Calculated properties

PET-OMat-S (machine-learned potential) predicts that ordered Cu₂Al₀.₅In₀.₅S₃ (Cm, no. 8) has a G_Hill of 23.21 GPa, an E_Hill of 62.98 GPa, a highest Γ-point phonon frequency of the simulation cell of 410.2 1/cm, an excess enthalpy over a mechanical mixture of Imm2 Cu₂AlS₃ and Imm2 Cu₂InS₃ of 3.995 meV/atom, a Poisson's ratio (Voigt–Reuss–Hill average) of 0.357 and a speed of sound (longitudinal, polycrystalline) of 4.978 km/s.
EAM (force field) predicts that Pt₃PdFe (P1̄, no. 2) has a G_Hill of 70.96 GPa, an E_Hill of 195.7 GPa, a highest Γ-point phonon frequency of the simulation cell of 224.6 1/cm, a Poisson's ratio (Voigt–Reuss–Hill average) of 0.379, a speed of sound (longitudinal, polycrystalline) of 4.537 km/s and a transverse sound velocity vt of the polycrystalline aggregate of 2.002 km/s.
DFT-PBEsol predicts that ordered PbSnSe₀.₅Te₁.₅ (R3̄m, no. 166) has a G_Hill of 29.27 GPa, an E_Hill of 72.84 GPa, a stiffness matrix element C11 of 85.04 GPa, a stiffness matrix element C12 of 21.34 GPa, a stiffness matrix element C13 of 36.53 GPa and a stiffness matrix element C33 of 68.64 GPa.
DFT-PBEsol predicts that IrLi₂Na₂O₄ (C2/m, no. 12) has a G_Hill of 40.17 GPa, an E_Hill of 102.2 GPa, a maximum spin magnetic moment on a single atom of 0.518 μB, a Poisson's ratio (Voigt–Reuss–Hill average) of 0.272, a speed of sound (longitudinal, polycrystalline) of 4.953 km/s and a transverse sound velocity vt of the polycrystalline aggregate of 2.773 km/s.
hybrid DFT (HSE06) gives CsHBr2 (I4/mcm) a G_Hill of 4.41 GPa, an E_Hill of 11.41 GPa, a stiffness matrix element C11 of 15.01 GPa, a stiffness matrix element C12 of 8.54 GPa, a stiffness matrix element C13 of 5.72 GPa and a stiffness matrix element C33 of 13.57 GPa.
DFT-PBEsol predicts that AuScBaSe₃ (P2₁/m, no. 11) has a G_Hill of 23.94 GPa, an E_Hill of 61.98 GPa, a Poisson's ratio (Voigt–Reuss–Hill average) of 0.294, a speed of sound (longitudinal, polycrystalline) of 3.447 km/s and a transverse sound velocity vt of the polycrystalline aggregate of 1.861 km/s.
PET-MAD-S 1.6+D3(BJ) (machine-learned potential) gives PdRb₂Br₂ClI (Amm2, no. 38) a G_Hill of 8.54 GPa, an E_Hill of 21.01 GPa, a highest Γ-point phonon frequency of the simulation cell of 268.9 1/cm, an excess enthalpy over a mechanical mixture of Amm2 Rb₂PdCl₃I and Amm2 Rb₂PdBr₃I of 2.927 meV/atom, a Poisson's ratio (Voigt–Reuss–Hill average) of 0.230 and a speed of sound (longitudinal, polycrystalline) of 2.498 km/s.
MACE-MPA-0 (machine-learned potential) predicts that Sn₂FeCrCu₄S₈ (I4̄m2, no. 119) has a G_Hill of 15.64 GPa, an E_Hill of 43.28 GPa, a highest Γ-point phonon frequency of the simulation cell of 293.1 1/cm, an excess enthalpy over a mechanical mixture of P4̄2m Cu₂FeSnS₄ and P4̄2m Cu₂CrSnS₄ of 4.880 meV/atom, a Poisson's ratio (Voigt–Reuss–Hill average) of 0.384 and a speed of sound (longitudinal, polycrystalline) of 4.364 km/s.
MACE-MPA-0 (machine-learned potential) gives Pd₂Co (I4/mmm, no. 139) a G_Hill of 77.42 GPa, an E_Hill of 202.8 GPa, a stiffness matrix element C11 of 296.1 GPa, a stiffness matrix element C12 of 74.79 GPa, a stiffness matrix element C13 of 150.1 GPa and a stiffness matrix element C33 of 259.7 GPa.
PET-MAD-S 1.6 (machine-learned potential) gives YRuSb2 (P4/nmm) a G_Hill of 41.64 GPa, an E_Hill of 107.3 GPa, a stiffness matrix element C11 of 149.4 GPa, a stiffness matrix element C12 of 72.20 GPa, a stiffness matrix element C13 of 55.97 GPa and a stiffness matrix element C33 of 108.1 GPa.
MACE-MPA-0 (machine-learned potential) gives PtPd₃Se₈ (R3̄, no. 148) a G_Hill of 25.24 GPa, an E_Hill of 67.81 GPa, an excess enthalpy over a mechanical mixture of Pbca PdSe₂ and Pbca PtSe₂ of -2.916 meV/atom, a Poisson's ratio (Voigt–Reuss–Hill average) of 0.344, a speed of sound (longitudinal, polycrystalline) of 3.679 km/s and a transverse sound velocity vt of the polycrystalline aggregate of 1.796 km/s.
SevenNet-l3i5 (machine-learned potential) gives Tl₃Au₃Ba (Pmmn, no. 59) a G_Hill of 6.56 GPa, an E_Hill of 18.44 GPa, a highest Γ-point phonon frequency of the simulation cell of 89.20 1/cm, a Poisson's ratio (Voigt–Reuss–Hill average) of 0.406, a speed of sound (longitudinal, polycrystalline) of 1.914 km/s and a transverse sound velocity vt of the polycrystalline aggregate of 0.763 km/s.